Computed values

According to LAK on r2SCAN geometries, an O atom (bonded to 1 In and 2 Ga; to 2 In and 2 Ga without the defect; 2.72 Å from the defect) at an O vacancy holding one H (charge -1; as H on metal; the missing O was bonded to 1 In, 1 Ga and 2 Zn; nearest metals Zn at 1.3 Å, Ga at 1.9 Å, Zn at 1.9 Å, In at 2.6 Å and Ga at 3.2 Å) in amorphous InGaZnO4 cooled from the melt at 3 K/ps (remark: such values missed their lab check; a learned potential made the glass; it may ionize in a larger cell; metals trap two of the electrons, and in HSE06 such forms are almost never as stable as charge +1) has a ¹⁷O NMR quadrupolar coupling parameter C_Q of -4.98 MHz.

At the LAK on r2SCAN geometries level, an O atom (bonded to 3 Ga; 3.14 Å from the defect) at an O vacancy (charge +2; the missing O was bonded to 3 Ga; nearest metals Ga at 2.2 Å, Ga at 2.6 Å, Ga at 2.6 Å, Ga at 3.1 Å and Ga at 3.2 Å) in a-In-Ga-O (cation ratio In:Ga = 1:2) (remark: such values missed their lab check; a learned potential made the glass; includes a lasting rearrangement of the glass) shows a ¹⁷O NMR quadrupolar coupling parameter C_Q of 4.94 MHz.

At the HSE06 on r2SCAN geometries level, an O atom (bonded to 2 Ga and 1 Zn; 3.50 Å from the defect) at an O vacancy holding two H (charge 0; as two H on metals; the missing O was bonded to 2 Ga and 1 Zn; nearest metals Ga at 2.0 Å, Zn at 2.0 Å, Ga at 2.3 Å, Ga at 3.2 Å and Ga at 3.2 Å) in amorphous Ga-Zn oxide (Ga:Zn = 2:1) (remark: such values missed their lab check; a learned potential made the glass; the sign means little, as η is near 1) shows a ¹⁷O NMR quadrupolar coupling parameter C_Q of -5.41 MHz.

At the LAK on r2SCAN geometries level, an O atom (bonded to 2 Ga and 1 Zn; 2.84 Å from the defect) at an O vacancy holding two H (charge +2; as one H on metal and a hydroxyl; the missing O was bonded to 1 In, 1 Ga and 1 Zn; nearest metals Ga at 2.1 Å, Zn at 2.2 Å, In at 2.7 Å, Ga at 2.8 Å and Zn at 3.1 Å) in In-Ga-Zn oxide (amorphous, 1:4:1 metal atomic ratio) (remark: such values missed their lab check; a learned potential made the glass) shows a ¹⁷O NMR quadrupolar coupling parameter C_Q of 5.51 MHz.

At the HSE06 on r2SCAN geometries level, an O atom (bonded to 1 Ga and 3 Zn; 2.93 Å from the defect) at an O vacancy with one H 2.8 Å away (charge -1; as H on metal; the missing O was bonded to 2 Ga and 1 Zn; the metals nearest to the vacant site are Ga at 1.5 Å, Zn at 1.9 Å, Ga at 2.1 Å, Zn at 3.3 Å and Ga at 3.4 Å) in amorphous Ga-Zn oxide (Ga:Zn = 1:1) (remark: such values missed their lab check; a learned potential made the glass; metals trap two of the electrons; the sign means little, as η is near 1) shows a ¹⁷O NMR quadrupolar coupling parameter C_Q of -3.21 MHz.

According to LAK on r2SCAN geometries, an O atom (bonded to 1 In, 1 Ga and 1 Zn; 2.70 Å from the defect) at an O vacancy holding one H (charge +1; as H on metal; the missing O was bonded to 1 In, 2 Ga and 1 Zn; nearest metals Ga at 1.8 Å, In at 2.0 Å, Ga at 2.6 Å, Zn at 3.1 Å and Ga at 3.2 Å) in In-Ga-Zn oxide (amorphous, 3:2:1 metal atomic ratio) (remark: such values missed their lab check; a learned potential made the glass) has a ¹⁷O NMR quadrupolar coupling parameter C_Q of 5.29 MHz.

According to HSE06 on r2SCAN geometries, an O atom (bonded to 1 In and 3 Ga at 1.87 to 2.29 Å) in amorphous In-Ga oxide (In:Ga = 1:5) (defect-free, quenched sample 8) (remark: such values missed their lab check; a learned potential made the glass) has a ¹⁷O NMR quadrupolar coupling parameter C_Q of -3.39 MHz.

According to HSE06 on r2SCAN geometries, an O atom (bonded to 3 In and 1 Zn at 1.93 to 2.31 Å) in amorphous In-Zn oxide (In:Zn = 5:1) (defect-free, quenched sample 7) (remark: such values missed their lab check; a learned potential made the glass) has a ¹⁷O NMR quadrupolar coupling parameter C_Q of 1.32 MHz.

According to HSE06 on r2SCAN geometries, an O atom (bonded to 3 Ga; 3.60 Å from the defect) at interstitial H (charge +1; as a hydroxyl; nearest metals Ga at 2.5 Å, Ga at 2.6 Å, Ga at 2.6 Å, Zn at 2.7 Å and In at 2.8 Å) in amorphous In-Ga-Zn oxide (In:Ga:Zn = 2:3:1) (remark: such values missed their lab check; a learned potential made the glass) has a ¹⁷O NMR quadrupolar coupling parameter C_Q of 4.59 MHz.

At the r2SCAN level, an O atom (bonded to 2 In and 2 Zn at 1.96 to 2.42 Å) in amorphous In-Zn oxide (In:Zn = 2:1) (defect-free, quenched sample 7) (remark: such values missed their lab check; a learned potential made the glass) shows a ¹⁷O NMR quadrupolar coupling parameter C_Q of -1.64 MHz and an asymmetry ηQ of the quadrupole coupling tensor of 0.66.

At the r2SCAN level, an O atom (bonded to 2 In and 1 Ga; 3.20 Å from the defect) at interstitial H (charge +1; as a hydroxyl; nearest metals In at 2.5 Å, In at 2.7 Å, In at 2.7 Å, In at 2.8 Å and In at 2.9 Å) in a-In-Ga-O (cation ratio In:Ga = 2:1) (remark: such values missed their lab check; a learned potential made the glass) shows a ¹⁷O NMR quadrupolar coupling parameter C_Q of 4.42 MHz and an asymmetry ηQ of the quadrupole coupling tensor of 0.61.

According to r2SCAN, an O atom (bonded to 2 Ga and 1 Zn; to 3 Ga without the defect; 3.93 Å from the defect) at interstitial H (charge -1; as H on metal; nearest metals Zn at 1.7 Å, Ga at 1.7 Å, Zn at 2.5 Å, Ga at 2.9 Å and Ga at 3.1 Å) in a-Ga-Zn-O (cation ratio Ga:Zn = 5:1) (remark: such values missed their lab check; a learned potential made the glass; usually not the lowest form at this charge; the sign means little, as η is near 1) has a ¹⁷O NMR quadrupolar coupling parameter C_Q of -3.76 MHz and an asymmetry ηQ of the quadrupole coupling tensor of 0.93.

According to LAK on r2SCAN geometries, an O atom (neighbours Ga at 1.88 Å (which has 5 O), Ga at 1.89 Å (4 O), Ga at 1.95 Å (4 O); 2.91 Å from the defect) at an O vacancy (charge 0; the missing O was bonded to 3 Ga; nearest metals Ga at 2.1 Å, Ga at 2.1 Å, Ga at 2.3 Å, Ga at 3.0 Å and Ga at 3.2 Å) in amorphous Ga2O3 (remark: such values missed their lab check; a learned potential made the glass) has a ¹⁷O NMR quadrupolar coupling parameter C_Q of 4.32 MHz and an asymmetry ηQ of the quadrupole coupling tensor of 0.45.

At the HSE06 on r2SCAN geometries level, an O atom (bonded to 1 In and 2 Ga; 3.15 Å from the defect) at an O vacancy holding one H (charge -1; as H on metal; the missing O was bonded to 1 In and 2 Ga; nearest metals Ga at 1.6 Å, Ga at 1.6 Å, In at 2.3 Å, In at 3.4 Å and Ga at 3.6 Å) in a-In-Ga-O (cation ratio In:Ga = 1:1) (remark: such values missed their lab check; a learned potential made the glass; metals trap two of the electrons, and in HSE06 such forms are almost never as stable as charge +1) shows a ¹⁷O NMR quadrupolar coupling parameter C_Q of 5.21 MHz.

According to HSE06 on r2SCAN geometries, an O atom (bonded to 2 Ga and 1 Zn at 1.86 to 2.04 Å) in amorphous Ga-Zn oxide (Ga:Zn = 1:5) (defect-free, quenched sample 6) (remark: such values missed their lab check; a learned potential made the glass) has a ¹⁷O NMR quadrupolar coupling parameter C_Q of 4.42 MHz.

At the r2SCAN level, an O atom (bonded to 2 In, 1 Ga and 1 Zn at 1.92 to 2.33 Å) in In-Ga-Zn oxide (amorphous, 2:1:3 metal atomic ratio) (pristine, quenched model 7) (remark: such values missed their lab check; a learned potential made the glass) shows a ¹⁷O NMR quadrupolar coupling parameter C_Q of 3.17 MHz and an asymmetry ηQ of the quadrupole coupling tensor of 0.77.

At the HSE06 on r2SCAN geometries level, an O atom (bonded to 3 In and 1 Zn; 3.01 Å from the defect) at an O vacancy holding one H (charge -1; as H on metal; the missing O was bonded to 2 In and 1 Ga; nearest metals In at 1.6 Å, In at 2.1 Å, Ga at 2.4 Å, Zn at 3.6 Å and In at 3.9 Å) in In-Ga-Zn oxide (amorphous, 10:1:1 metal atomic ratio) (remark: such values missed their lab check; a learned potential made the glass; it may ionize in a larger cell; metals trap two of the electrons, and in HSE06 such forms are almost never as stable as charge +1) shows a ¹⁷O NMR quadrupolar coupling parameter C_Q of 2.18 MHz.